Calculated properties

Task: estimate the r2SCAN+rVV10 with HSE06 band edges result for a film of orthorhombic CaSnO$_{3}$(010) on cubic SrN$_{2}$O$_{6}$(100).
Answer: valence offset (film less substrate) 1.47 eV and conduction offset (film less substrate) -0.103 eV

Q: What does r2SCAN+rVV10 with HSE06 band edges give for a film of monoclinic Ga$_{2}$Se$_{3}$(010) on cubic Ho$_{2}$O$_{3}$(110) (remark: 4f levels left out)?
A: The valence offset (film less substrate) is 2.65 eV and the conduction offset (film less substrate) is -0.828 eV.

Q: What does r2SCAN+rVV10 with HSE06 band edges give for a film of tetragonal PrSF(001) on hexagonal WSe$_{2}$(0001) (remark: 4f levels left out)?
A: The valence offset (film less substrate) is -1.77 eV and the conduction offset (film less substrate) is -1.10 eV.

Task: estimate the r2SCAN+rVV10 with HSE06 band edges result for a film of monoclinic TiS$_{3}$(001) on tetragonal AgLaOS(102).
Answer: valence offset (film less substrate) -0.216 eV and conduction offset (film less substrate) -1.52 eV